Q: What does r²SCAN give for TaWRe2 (Fm-3m)?
A: The bulk modulus B is 327 GPa.